- Si0.5Ge0.5(100)-(2×1), with one H on each dimer atom, then modified (H replaced by F: 1.6 per nm²), recoil ejection of SiF from the surface, kick along the outward normal to the group SiF as a whole, which has 3 Si-Ge bonds to the surface and whose Si lies 1.53 Å below the highest atom, 1.22 nm² cell at 0 K: r2SCAN (remark: on a coarse k-mesh that may miss the band edges) calculated initial band gap of the slab (before the kick) 1.62 eV
- Cl/Si(100) at a coverage of 5.1 nm⁻² (substrate initially bare with p(2×2) buckled dimers), recoil ejection of Cl from the surface, kick along the outward normal to the Cl atom, which has 1 Cl-Si bond to the surface and is outermost, 1.18 nm² cell at 0 K: r2SCAN (remark: on a coarse k-mesh that may miss the band edges) calculated initial band gap of the slab (before the kick) 1.06 eV